Simulation summary

With PBEsol, we obtain for an In$_\text{Cd}$ center (site 1 of 3) in tetragonal Cd$_{6}$S$_{5}$Se (space group P-4m2, no. 115) (1 in 12) a substitution energy of 0.82 eV.
Calculations on a Hg$_\text{Ga}$ center in MAX-phase Ti$_{2}$GaN (1 in 8) with LDA (remark: doubtful: it includes the strain energy of another functional's geometry) yield a substitution energy of 0.75 eV.
Calculations on Ge substituting for O (site 1 of 4) in Ba2ZnO3 (space group C2/c) (1 in 12) with r2SCAN+D3(BJ)-ATM yield a substitution energy of 6.28 eV.
Calculations on a Mo$_\text{Zn}$ center in zinc blende ZnTe (1 in 16) with r²SCAN yield a substitution energy of 3.61 eV.